Q: What does HSEsol give for Mg2TiIn3S8 [R-3m] (remark: doubtful)?
A: The theoretical widest gap near the Fermi level is 1.704 eV.